DFT results

crystal	case	method	remark	standard Gibbs energy change at 25 °C [kJ/mol]
aqueous conversion of [Ce(C2H5NO2)2(OH)2(H2O)4]²⁺ (dodecahedral, singlet, ligand bound by 2 carboxyl O, protonated at amine N ×2) to [CeO(C2H5NO2)2(H2O)3]²⁺ (octahedral, singlet, ligand bound by 2 carboxyl O, protonated at amine N ×2)	balanced by liquid water; ligand, in any protonation state: glycinate	ωB97M-V/SMD//B3LYP-D4 with no outer waters	not checked against measurements	5.1